Computed values

r2SCAN run on tetragonal MgBa2O2I2 (space group I4/mmm, No. 139) finished: D_calc = 5.20 g/cm3, E_coh per atom = 4.46 eV/atom
r2SCAN+rVV10 run on rhombohedral Cs4AsO3 (space group R-3m, No. 166), (0001) slab finished: work function = 2.2 eV
r2SCAN run on tetragonal HgCuPd6RhRuSc10 (space group P4mm, No. 99) finished: shear modulus = 44 GPa, Young's modulus of elasticity = 118 GPa
a learned potential, on a structure that the potential relaxed and DFT didn't run on monoclinic Ta3Ba4LiN8 (space group P2_1/c, No. 14) finished: MLIP-relaxed volume (no DFT relaxation) = 17.77 Å³ per atom, energy of formation ΔE_f from a machine-learned interatomic potential at the geometry optimized with that potential rather than DFT = -1.128 eV/atom, ML-potential decomposition energy (negative if stable, structure relaxed by the potential and not by DFT) = 64 meV/atom
r2SCAN run on hexagonal Al3RuLa2 (space group P6_3/mmc, No. 194) finished: D_calc = 6.02 g/cm3, energy relative to the most stable decomposition products = -3 meV/atom, E_coh per atom = 4.73 eV/atom, DOS at E_F = 0.29 per eV per atom
HSE06 run on α-quartz germanium oxide (space group P3_221, No. 154) finished: ΔE_f = -1.7 eV/atom [measured: formation enthalpy -1.904 eV/atom (quartz type)]
r2SCAN with spin-orbit coupling run on Cu16Zn8TiSi7Te16S16 (space group P2) finished: conduction-band-edge spin splitting calculated with r²SCAN = 0.000 meV, r²SCAN linear spin-splitting constant α_CBM = 0.02 eV Å, Rashba contribution to the spin texture at the conduction band edge (r2SCAN) = 0.00 %, valley splitting at the valence band maximum (r2SCAN) = 0.000 meV
DD-r2SCANH with spin-orbit coupling run on Ruddlesden–Popper Sn2Ba3O7 finished: energy by which the lowest direct gap exceeds the band gap with the DD-r2SCANH functional = 0.26 eV
r2SCAN+rVV10 run on In5O5(OH)Cl4 (space group P21/m), (001) surface finished: IE (semilocal DFT) = 8.22 eV, semilocal electron affinity χ = E_vac − E_C = 7.09 eV
r2SCAN run on orthorhombic Ru5Nd2B4 (space group Fmmm, No. 69) finished: shear modulus = 77 GPa, Young's modulus of elasticity = 204 GPa
r2SCAN run on hexagonal Ni3GeSe2 (space group P6_3/mmc, No. 194) (remark: the magnetic order is undecided) finished: highest magnetic moment on any atom = 0.25 Bohr magnetons, magnetization = 0.07 T, unsigned degree of spin polarisation at E_F = 7 %, energy advantage of parallel spin alignment over the best alternative arrangement = 1 meV per magnetic atom
r2SCAN run on tetragonal Co13Mn8As8 (space group I-4m2, No. 119) finished: calculated VBM–CBM gap = 0.0 eV
RPBE run on monoclinic vanadium sesquisulfide (space group P2_1/m, No. 11), (10-1) slab (remark: on (10−1), C nearest to S, O to V) finished: RPBE dissociative adsorption energy of CO2 (adjacent fragments) = 1.01 eV
r2SCAN run on KAgY2F8 (space group P21/m), (012) surface finished: surface energy per unit area = 0.6 J/m²
r2SCAN run on hexagonal Sc2GdRb3O6 (space group P6_3/mcm, No. 193), (0001) slab finished: ionisation energy = 1.1 eV
r2SCAN+U run on RuTa2O6 (space group P42/mnm) finished: total magnetic moment per atom = 0.0 Bohr magnetons per atom
PET-MAD, on structures that it relaxed and DFT didn't run on Ti2BC (space group C2/m), (40-3) surface (remark: on (40−3), next to Ti) finished: machine-learned force field (MLFF) energy of side-by-side H2O dissociation products at MLFF-optimized geometries = -2.98 eV
r2SCAN run on rock-salt beryllia finished: ΔE_f = -2.5 eV/atom [measured: BeO (wurtzite, P63mc): formation enthalpy -609.6 kJ/mol, or -3.159 eV/atom (298 K)]
r2SCAN run on monoclinic Ti4Pb2O9F2 (space group C2/m, No. 12) finished: D_calc = 6.18 g/cm3, energy relative to the most stable decomposition products = -4 meV/atom, E_coh per atom = 6.01 eV/atom
r2SCAN run on ZrW2O6 (space group P21/c), (11-1) surface finished: work function = 4.9 eV
HSE06 run on trigonal Th2YKO6 (space group P-3m1, No. 164) finished: calculated direct band gap = 5.27 eV
r2SCAN+rVV10 run on triclinic CuLi2Cs3Te3 (space group P-1, No. 2) finished: bulk modulus = 20 GPa
r2SCAN+rVV10 run on Ni11Ge3Se2 (space group I4/mmm) (remark: the magnetic order is undecided) finished: highest magnetic moment on any atom = 0.26 Bohr magnetons, magnetization = 0.00 T, unsigned degree of spin polarisation at E_F = 0.00 %, energy advantage of parallel spin alignment over the best alternative arrangement = -0.8 meV per magnetic atom
r2SCAN run on Mo2GaC MAX phase (space group P63/mmc), (10-10) surface finished: work function = 4.2 eV